| compound | space group | system | method | remark | result | experiment |
|---|---|---|---|---|---|---|
| NbSiC2 | P6_3mc, No. 186 | - | GGA-PBEsol | - | density of electronic states g(E) within roughly 0.2 eV on either side of the Fermi level 0.410 states/eV per atom | - |
| Nb6AlSb | Pm-3, No. 200 | +1% uniaxial strain parallel to [111] | GGA-PBEsol | - | density of electronic states g(E) within roughly 0.2 eV on either side of the Fermi level 1.324 states/eV per atom; elastic strain energy 0.637 meV atom⁻¹; uniaxial normal stress (compression negative) 1.209 GPa | - |
| Ti2NbCN2 | P-3m1, No. 164 | -1.5% (0001) biaxial strain | GGA-PBEsol | doubtful: the k-mesh, or the interpolation on it, may be too coarse | density of electronic states g(E) within roughly 0.2 eV on either side of the Fermi level 0.359 states/eV per atom | - |
| CoRhAl | Pmmm, No. 47 | - | GGA-PBEsol | - | density of electronic states g(E) within roughly 0.2 eV on either side of the Fermi level 0.862 states/eV per atom; average vF 3.863 10⁵ m/s; spin polarization around the Fermi energy -53.24 %; largest atomic spin magnetic moment 1.817 Bohr magnetons | - |
| TaMo3N4 | C2/m, No. 12 | - | GGA-PBEsol | - | density of electronic states g(E) within roughly 0.2 eV on either side of the Fermi level 0.466 states/eV per atom | - |
| YbReMnSb2 | P3m1, No. 156 | +1.5% uniaxial strain parallel to [0001] | GGA-PBE | 4f moments left out | density of electronic states g(E) within roughly 0.2 eV on either side of the Fermi level 0.462 states/eV per atom; spin polarization around the Fermi energy 50.56 %; largest atomic spin magnetic moment 2.518 Bohr magnetons; elastic strain energy 0.622 meV atom⁻¹; uniaxial normal stress (compression negative) 0.806 GPa | - |
| Pd2MgNiO4 | C2/m, No. 12 | - | r²SCAN | - | density of electronic states g(E) within roughly 0.2 eV on either side of the Fermi level 0.256 states/eV per atom; spin polarization around the Fermi energy 58.11 %; largest atomic spin magnetic moment 0.445 Bohr magnetons | - |
| KLaRu2O6 | P4/mmm, No. 123 | +2.4% [110]/[001] shear strain | GGA-PBEsol | - | density of electronic states g(E) within roughly 0.2 eV on either side of the Fermi level 0.684 states/eV per atom; spin polarization around the Fermi energy 7.25 %; elastic strain energy 1.506 meV atom⁻¹; shearing stress 1.686 GPa | - |
| L10 ZnPd | P4/mmm | on the lattice of FePd | r²SCAN | - | density of electronic states g(E) within roughly 0.2 eV on either side of the Fermi level 0.260 states/eV per atom; average vF 10.63 10⁵ m/s | - |
| CoNbO4 | Cmmm, No. 65 | under 15 GPa | WC | - | density of electronic states g(E) within roughly 0.2 eV on either side of the Fermi level 0.316 states/eV per atom | - |
| TaSnS3Se | P3m1, No. 156 | - | GGA-PBE | - | density of electronic states g(E) within roughly 0.2 eV on either side of the Fermi level 0.344 states/eV per atom | - |
| Zr2CIn MAX phase | P63/mmc | - | PW91 | - | density of electronic states g(E) within roughly 0.2 eV on either side of the Fermi level 0.287 states/eV per atom | - |
| CuSbF4 | Cmmm, No. 65 | under 3 GPa | GGA-PBEsol | doubtful | density of electronic states g(E) within roughly 0.2 eV on either side of the Fermi level 0.467 states/eV per atom | - |
| PdNi3Si4 | Pm, No. 6 | -0.75% (001) biaxial strain | GGA-PBE | - | density of electronic states g(E) within roughly 0.2 eV on either side of the Fermi level 0.269 states/eV per atom | - |
| Ta2CrC3 | Immm, No. 71 | +2% (001) biaxial strain, out-of-plane dimension fixed | GGA-PBE | - | density of electronic states g(E) within roughly 0.2 eV on either side of the Fermi level 0.257 states/eV per atom; spin polarization around the Fermi energy -3.81 %; largest atomic spin magnetic moment 2.537 Bohr magnetons | - |
| Mn3Fe3SnGe | P-6m2, No. 187 | under 2.5 GPa | DFT-LDA | - | density of electronic states g(E) within roughly 0.2 eV on either side of the Fermi level 0.892 states/eV per atom; spin polarization around the Fermi energy 16.89 %; largest atomic spin magnetic moment 1.733 Bohr magnetons | - |
| TiSnSe4 | - | nanosheet, ε_biax = +1.6% in plane | PW91 | doubtful | density of electronic states g(E) within roughly 0.2 eV on either side of the Fermi level 0.254 states/eV per atom | - |
| Ta2Nb3N5 | Cm, No. 8 | -1% (001) biaxial strain | GGA-PBE | - | density of electronic states g(E) within roughly 0.2 eV on either side of the Fermi level 0.077 states/eV per atom; elastic strain energy 5.049 meV atom⁻¹; mean in-plane normal stress in the tension-positive convention -7.186 GPa | - |
| Hf4AgCu | C2/m, No. 12 | - | GGA-PBEsol | - | density of electronic states g(E) within roughly 0.2 eV on either side of the Fermi level 0.485 states/eV per atom | - |
| Fe6CoPt | P4/mmm, No. 123 | - | GGA-PBEsol | - | density of electronic states g(E) within roughly 0.2 eV on either side of the Fermi level 0.636 states/eV per atom; spin polarization around the Fermi energy -38.59 %; largest atomic spin magnetic moment 2.692 Bohr magnetons | - |
| Hf4NbN5 | R-3m, No. 166 | - | r²SCAN | - | density of electronic states g(E) within roughly 0.2 eV on either side of the Fermi level 0.311 states/eV per atom | - |
| NiO | P4/nmm, No. 129 | - | r²SCAN+rVV10 | - | density of electronic states g(E) within roughly 0.2 eV on either side of the Fermi level 0.517 states/eV per atom; average vF 3.791 10⁵ m/s; spin polarization around the Fermi energy 3.59 %; largest atomic spin magnetic moment 0.864 Bohr magnetons | NiO (rock salt, Fm-3m): ordered moment = 2 μB (for Ni) |
| Ba2AsTaO6 | P4/mmm, No. 123 | - | GGA-PBEsol | - | density of electronic states g(E) within roughly 0.2 eV on either side of the Fermi level 0.054 states/eV per atom | - |
| Ni3AgZn4 | Cmmm | - | PW91 | - | density of electronic states g(E) within roughly 0.2 eV on either side of the Fermi level 0.382 states/eV per atom | - |
| VSnS4 | - | nanosheet | GGA-PBE | - | density of electronic states g(E) within roughly 0.2 eV on either side of the Fermi level 0.419 states/eV per atom; spin polarization around the Fermi energy 62.94 %; largest atomic spin magnetic moment 0.740 Bohr magnetons | - |
| Ni5Zn2Al3 | P4/mmm, No. 123 | -1% (100) biaxial strain | GGA-PBE | - | density of electronic states g(E) within roughly 0.2 eV on either side of the Fermi level 0.513 states/eV per atom; elastic strain energy 0.759 meV atom⁻¹; mean in-plane normal stress in the tension-positive convention -0.847 GPa | - |
| Si2GeSn | P3m1, No. 156 | - | GGA-PBEsol | - | density of electronic states g(E) within roughly 0.2 eV on either side of the Fermi level 0.066 states/eV per atom | - |
| Ta2PtCu | P4/mmm | - | DFT-LDA | - | density of electronic states g(E) within roughly 0.2 eV on either side of the Fermi level 0.926 states/eV per atom | - |
| Zr2SnPtTe8 | - | nanosheet | DFT-LDA | - | density of electronic states g(E) within roughly 0.2 eV on either side of the Fermi level 0.395 states/eV per atom | - |
| Zr3Sn | Fm-3m, No. 225 | - | PW91 | - | density of electronic states g(E) within roughly 0.2 eV on either side of the Fermi level 1.522 states/eV per atom; average vF 2.198 10⁵ m/s | - |
| CrPt2CoO4 | C2/m, No. 12 | -1.5% (001) biaxial strain | GGA-PBEsol | doubtful | density of electronic states g(E) within roughly 0.2 eV on either side of the Fermi level 0.160 states/eV per atom; spin polarization around the Fermi energy -6.96 %; largest atomic spin magnetic moment 2.663 Bohr magnetons; elastic strain energy 6.687 meV atom⁻¹ | - |
| Ge2Fe2O5 | P-3m1, No. 164 | - | rev-vdW-DF2 | - | density of electronic states g(E) within roughly 0.2 eV on either side of the Fermi level 0.634 states/eV per atom; spin polarization around the Fermi energy -36.02 %; largest atomic spin magnetic moment 3.134 Bohr magnetons | - |